Calculated properties

When Ca₂O₆PaY (space group R3, rhombohedral) is calculated with DFT-r2SCAN, the oxygen 2p occupation number per atom is 4.9 and the band center ε_2p − E_VBM of occupied O states is -1.50 eV.
We ran r2SCAN+rVV10 on AcBr₆CaIn (space group P3̄1c, trigonal) and found that its indium 5s occupation number per atom is 2.0, its band center ε_5s − E_VBM of occupied In states is -2.20 eV, its indium 5p occupation number per atom is 0.8, its actinium 6d occupation number per atom is 1.6, its actinium 5f occupation number per atom is 0.4 and its band center ε_5f − E_VBM of occupied Ac states is -2.17 eV.